Calculated properties

crystal  space group  case  functional  remark  result  experiment
SrNi4Ga2(1 0 1) surface  I4/mcm, no. 140  slab thickness = 7.9 Å  MACE-MPA-0 (machine-learned potential)  -  γ_surf 1.21 J m⁻²  -
antiperovskite Ca3SnO  Pm-3m, no. 221  point defect Ge_{Sn}, substituted fraction x = 1/8  r2SCAN  -  theoretical energy separation between the highest filled and lowest empty states 0.158 eV  -
Mn5Ge  -  (100) thin film, ≈7 Å thick, Mn → Cu substitution at the outermost Mn sites  r2SCAN  -  theoretical energy band gap 0.00 eV  -
B2CS  I-42d, no. 122  -  PBEsol  -  incompressibility 222 GPa  -
LaNiO2  P4/mmm  -  HSE06  -  density of states within about 0.4 eV of the Fermi energy 0.159 states/eV per atom; largest on-site spin moment 1.038 μ_B  -
ScI3  R-3  -  rVV10  -  ΔEf -1.64 eV per atom  formation enthalpy = -531.7 kJ/mol (298 K)
wurtzite-stannite copper zinc germanium sulfide  -  point defect Cd_{Cu}, substituted fraction x = 1/8  r2SCAN  -  substitution energy E_sub 0.84 eV  -
NbCo4Ni  F-43m, no. 216  point defect V_{Ni}^0, 24-atom supercell, referenced to the pure elements  r2SCAN  -  defect formation enthalpy ΔHf 1.97 eV  -
Mg3Pd2In(1 1 0) surface  P4/mmm, no. 123  slab thickness = 8.7 Å  HISS  -  electron work function 4.03 eV  -
PtAgCu2(1 0 0) surface  I4/mmm, no. 139  slab thickness = 6.0 Å  r2SCAN  doubtful  density of states within about 0.2 eV of the Fermi energy 0.283 states/eV per atom  -
TaWMo2(0 1 0) surface  Imm2, no. 44  slab thickness = 4.5 Å  r2SCAN  -  average nearest-neighbor distance 2.609 Å; slab thickness between the outermost nuclei 2.316 Å; separation of the closest pair of atoms 2.552 Å  -
TiSn4S7Se3  P3m1  -  rev-vdW-DF2  -  ΔEf -0.62 eV per atom  -
Co2TeO3Cl2  P21/m, no. 11  two-dimensional crystal, 1-layer-thick film  r2SCAN  -  largest on-site spin moment 2.594 μ_B  -
Ca2ZnO3  Cmc21  -  HSE06  -  lattice parameter a 11.26 Å; cell parameter along the b axis 6.488 Å; length of lattice vector c 4.850 Å; density ρ 3.629 g/cm3; average nearest-neighbor distance 2.063 Å; separation of the closest pair of atoms 1.950 Å  -
ZrCoPt2(1 0 0) surface  I4/mmm, no. 139  slab thickness = 7.8 Å  LDA  doubtful: it includes the strain energy of another functional's geometry  γ_surf 2.72 J m⁻²  -
Ta3CuPd  Fmm2  -  LDA  -  density of states within about 0.4 eV of the Fermi energy 0.708 states/eV per atom  -
ScHfN  P3m1  neutral Hf-on-Sc antisite, 27-atom cell, from the pure elements  PBEsol  -  defect formation enthalpy ΔHf 0.07 eV  -
La5YAs6(0 1 0) surface  C2/m, no. 12  slab thickness = 12.8 Å  PBEsol  -  density of states within about 0.2 eV of the Fermi energy 0.235 states/eV per atom  -
ZrNi2Si2  I4/mmm, no. 139  -  r²SCAN+rVV10+SOC  -  density of states within about 0.4 eV of the Fermi energy 0.582 states/eV per atom  -
V7Ni  I4/mmm  Co substituting for Ni, 1 in 4  HSE06  doubtful: it includes the strain energy of another functional's geometry  substitution energy E_sub 0.10 eV  -
InAlBP3(11-20) surface  P3m1, no. 156  slab thickness = 7.4 Å  r²SCAN+D4  doubtful: it includes the strain energy of another functional's geometry  γ_surf 0.59 J m⁻²  -
ordered LaGa0.5Al2.5(0 1 0) surface  Amm2, no. 38  slab thickness = 16.5 Å  HSE06  -  electron work function 3.49 eV  -
TaNb2O6  P42/mnm, no. 136  -  SevenNet-0 (machine-learned potential)  -  volume 12.3 Å^3/atom  -
ordered Hf0.5Ti1.5Ga(0 1 0) surface  Pmc21, no. 26  slab thickness = 8.3 Å  r²SCAN+SOC  -  electron work function 4.28 eV  -